Within a mean-field microkinetic model on r2SCAN+rVV10//rev-vdW-DF2 (worse than guessing on published processes), thermal ALD of CuAl2 on Al-terminated θ-CuAl2(001) from [CuI]3, then AlH3(N(CH3)3) (doses: 10 Pa for 2 s then 100 Pa for 10 s, with 5 s purges) (remark: this model missed its lab check; growth from the precursor alone may be false; saturation is unsure, as dense layers rebuild the surface; unlimited, CVD-like growth from an endless supply of gas, off the film's composition; the amount may depend on the film's assumed reach) is found to have a net growth per cycle of aluminum at a deposition temperature of 400 °C of 1.1e+07 atoms/nm² and a net growth per cycle of copper at a deposition temperature of 400 °C of 180 atoms/nm².
thermally activated (plasma-free) ALD of RuAl on RuAl(100) with Al termination, exposures in the order RuH2(PF3)4, Al(CH3)2Cl, H2 (doses: 10 Pa for 2 s then 100 Pa for 10 s then 100 Pa for 10 s, with 5 s purges) was studied in a mean-field microkinetic model on optB88-vdW//rev-vdW-DF2 (worse than guessing on published processes) (remark: this model missed its lab check; growth from the precursor alone may be false; no growth of RuAl, with solid AlP favoured; that may be false, as this functional puts deposition too far uphill; not yet steady), where its net growth per cycle of aluminum at a deposition temperature of 300 °C equals 0.043 atoms/nm², its net growth per cycle of ruthenium at a deposition temperature of 300 °C equals 0.019 atoms/nm², its net growth per cycle of aluminum at a deposition temperature of 400 °C equals 0.055 atoms/nm² and its net growth per cycle of ruthenium at a deposition temperature of 400 °C equals 0.027 atoms/nm².
Within a mean-field microkinetic model on rev-vdW-DF2 (worse than guessing on published processes), CoCl2/Al(CH3)3/H2 thermal ALD of CoAl (dosed in that order) on Al/Co-terminated CoAl(110) (doses: 10 Pa for 2 s then 100 Pa for 10 s then 100 Pa for 10 s, with 5 s purges) (remark: this model missed its lab check; growth from the precursor alone may be false; self-limited growth, off the film's composition) is found to have a net growth per cycle of aluminum at a deposition temperature of 300 °C of 3.0 atoms/nm² and a net growth per cycle of cobalt at a deposition temperature of 300 °C of 10 atoms/nm².
Within a mean-field microkinetic model on optB88-vdW//rev-vdW-DF2 (worse than guessing on published processes), thermal ALD of Al3Sc on Al/Sc-terminated Al3Sc(111) from Sc(N(CH3)2)3, then AlI3, then H2 (doses: 10 Pa for 2 s then 100 Pa for 10 s then 100 Pa for 10 s, with 5 s purges) (remark: this model missed its lab check; growth from the precursor alone may be false; the model has no sink for the precursor's carbon, so any that stays limits growth; saturation is unsure, as dense layers rebuild the surface; no growth of Al3Sc, with solid ScN favoured; that may be false, as this functional puts deposition too far uphill) is found to have a net growth per cycle of aluminum at a deposition temperature of 100 °C of 0.00 atoms/nm² and a net growth per cycle of scandium at a deposition temperature of 100 °C of 0.00 atoms/nm².
thermal ALD of Al3Ti on Al-terminated Al3Ti(110) from TiF4, then Al(CH3)2Cl, then H2 (doses: 10 Pa for 2 s then 100 Pa for 10 s then 100 Pa for 10 s, with 5 s purges) was studied in a mean-field microkinetic model on RPBE//rev-vdW-DF2 (worse than guessing on published processes) (remark: this model missed its lab check; saturation is unsure, as dense layers rebuild the surface; no growth of Al3Ti, with solid TiC favoured; that may be false, as this functional puts deposition too far uphill; the amount may depend on the film's assumed reach; the co-reactant alone keeps depositing its own metal), where its net growth per cycle of aluminum at a deposition temperature of 300 °C equals -0.41 atoms/nm² and its net growth per cycle of titanium at a deposition temperature of 300 °C equals -0.14 atoms/nm².
plasma-free thermal ALD of RhAl with Rh(acac)(CO)2, AlI3 and H2 dosed in that order onto the (110) face of RhAl terminated by both aluminum and rhodium (doses: 10 Pa for 2 s then 100 Pa for 10 s then 100 Pa for 10 s, with 5 s purges, acac: acetylacetonate) was studied in a mean-field microkinetic model on RPBE//rev-vdW-DF2 (worse than guessing on published processes) (remark: this model missed its lab check; the model has no sink for the precursor's carbon, so any that stays limits growth; saturation is unsure, as dense layers rebuild the surface; no growth of RhAl, with solid Al2O3 favoured; that may be false, as this functional puts deposition too far uphill; not yet steady), where its net growth per cycle of aluminum at a deposition temperature of 100 °C equals 0.014 atoms/nm² and its net growth per cycle of rhodium at a deposition temperature of 100 °C equals 0.017 atoms/nm².